DFT results

[optB88-vdW//PBE0-D3(BJ)] the gas-phase reaction SiCl2(CH3)2 → SiCl2(CH2)(CH3) + H (remark: not checked against measurements): heat of reaction, ΔH, at 298 K = 421.1 kJ mol⁻¹
[HISS] Si dangling bond (backed by three N) near the interface of SiO2 on Si3N4 (model 2), 5.4 Å into the amorphous Si3N4 from interface 1, Fermi level at the VBM of amorphous Si3N4, against H2 molecules (remark: one site in one model; not checked against measurements): formation energy relative to the H-passivated site (q = +1) = -0.76 eV, formation energy relative to the H-passivated site (q = 0) = 1.50 eV
[HSE06] beta-Ga2O3, Se dopant on an O site, in its lowest form at each charge (remark: not checked against measurements): ΔE_form at ε_vol = -1.5% (hydrostatic), q = +2, EF at VBM = 234 meV, ΔE_form at ε_vol = +1.5% (hydrostatic), q = +2, EF at VBM = -234 meV, strain-induced shift in formation energy under -2% in-plane biaxial strain on (001), q = +2, EF = E_VBM = 273 meV, strain-induced shift in formation energy under +2% in-plane biaxial strain on (001), q = +2, EF = E_VBM = -77 meV, formation energy change ΔE_form at the VBM for defect charge +2 (uniaxial stress ∥ [100], -1% strain) = -23 meV, formation energy change ΔE_form at the VBM for defect charge +2 (uniaxial stress ∥ [100], +1% strain) = 26 meV
[LAK on r2SCAN geometries] amorphous mixed oxide of indium, gallium and zinc in the atomic proportions 4:2:3, O atom (bonded to 3 In and 1 Zn; 2.55 Å from the defect) at an O vacancy holding two H (charge 0; as two H on metals; the missing O was bonded to 2 In and 2 Ga; nearest metals Ga at 1.7 Å, Ga at 2.2 Å, In at 2.4 Å, In at 2.4 Å and Zn at 3.6 Å) (remark: such values missed their lab check; a learned potential made the glass): ¹⁷O quadrupole coupling C_Q (eQV_zz/h) = 2.40 MHz
[r2SCAN] substitutional N on the O site in amorphous In-Ga-O (In:Ga = 1:1), at an O site originally bonded to Ga at 1.84 Å, Ga at 1.84 Å, In at 2.18 Å (remark: a learned potential made the glass; not checked against measurements, and a related check on crystals missed; one site in one model; includes a lasting rearrangement of the glass): (1+/1−) CTL above the VBM = 1.50 eV
[HSE06 on r2SCAN+rVV10 geometries] a 3-layer stack of GaS in AbbA CaaC AccA stacking, sites lettered from the bottom, anions in capitals (remark: not checked against measurements): V_2 − V_1 (mean electrostatic potential at each layer's atoms, layers numbered from the bottom) = 14.2 mV, V_3 − V_2 (mean electrostatic potential at each layer's atoms, layers numbered from the bottom) = -6.9 mV
[a collision-limit estimate on PBE0-D3(BJ) with Lindemann falloff] the gas-phase reaction W(CH3)6 → W(CH3)5 + CH3 (remark: not checked against measurements): log10 of the upper limit to the rate constant in s⁻¹ at 300 °C in 100 Pa of N2 = 5.7
[r2SCAN+rVV10//rev-vdW-DF2] CH2CCHCCH(ads) → CHCCHCCH(ads) + H(ads) on Si-terminated PtSi(011) (axes b < a < c) (remark: the same calculation in rev-vdW-DF2 missed its lab check): activation energy from the adsorbed reactant = 1.80 eV, transition-state level on the energy profile, with the gas-phase reactant as zero = -1.99 eV
[scalar-relativistic MP2] isolated system of one neutral silver atom and one neutral mercury atom, lowest electronic state found, head-on collision, by centre-of-mass energy (remark: not checked against measurements; less sure, as one determinant describes the pair poorly): turning-point distance for a collision energy of 300 eV = 1.009 angstrom
[r2SCAN] tetragonal MoSi2 (space group I4/mmm, no. 139), C11b structure, in biaxial tension in (110), equal strains in the plane, free along its normal: change in volume when biaxially strained by 0.8% = 1.3 %, change in volume when biaxially strained by 2% = 3.4 %, change in volume when biaxially strained by 4% = 6.8 %, change in volume when biaxially strained by 6% = 10.3 %, change in volume when biaxially strained by 8% = 13.8 %
[r2SCAN] a-InGaZnO4 at a low density of 5.53 g/cm³, O atom (bonded to 2 In, 1 Ga and 1 Zn at 1.90 to 2.40 Å), defect-free, quenched sample 1 (remark: such values missed their lab check; a learned potential made the glass): ¹⁷O quadrupole coupling C_Q (eQV_zz/h) = 2.89 MHz, quadrupolar asymmetry parameter ηQ = 0.74
[transition-state theory with Eckart tunneling on ωB97M-V//ωB97X-D3(BJ)] gas-phase proton-transfer reaction NbCl5 + H2O2 → Nb(OOH)Cl4 + HCl (remark: this method missed its lab check on rates): log10 of the high-pressure-limit rate constant (cm³ molecule⁻¹ s⁻¹) at 100 °C = -16.6, log10 of the high-pressure-limit rate constant (cm³ molecule⁻¹ s⁻¹) at 200 °C = -16.0, log10 of the high-pressure-limit rate constant (cm³ molecule⁻¹ s⁻¹) at 300 °C = -15.6, log10 of the high-pressure-limit rate constant (cm³ molecule⁻¹ s⁻¹) at 400 °C = -15.3
[ωB97M-V//ωB97X-D3(BJ)] dissociation of gaseous CuF(OH)⁺ into Cu(OH) and F⁺ (remark: not checked against measurements; the double hybrid and the other functionals disagree; a ground state's spin is unsure): dissociation energy (T = 0 K) = 10.16 eV
[ωB97X-D3(BJ)] gaseous LaCl3(NCMe)⁻, doublet, anion of: (acetonitrile)trichlorolanthanum: ZPE = 1.283 eV
[PBEsol] Zn and V co-doped wurtzite AlN (16.7% and 8.33% of cation sites, respectively), stress-free, one quasi-random Al36Zn8V4N48 cell, single domain (remark: not checked against measurements; the gap is narrow, which makes responses unsure): elastic constant C11 = 330 GPa, elastic constant C12 = 134 GPa, elastic constant C13 = 110 GPa, elastic constant C33 = 315 GPa, elastic constant C44 = 91 GPa
[r2SCAN+rVV10] polar orthorhombic ZrO2 with Ce substituting for 6.25% of the cations, clamped to the polar phase's (001) plane at 0% biaxial strain, in its own lowest orientation, one quasi-random Zr30Ce2O64 cell (remark: not checked against measurements): shortest edge length of the pseudo-cubic unit cell = 5.088 angstrom, intermediate-length cell edge in the pseudocubic setting = 5.111 angstrom, maximum pseudocubic lattice parameter = 5.289 angstrom